First-principles data

La4NS2Se (space group P2/m) by r2SCAN meta-GGA -> visible light transmission (VLT) through a 10 nm film 83 %, energy width ΔE of the hyperbolic window 0.00 eV, average interband contribution to Im(ε) in the 800–2500 nm range 24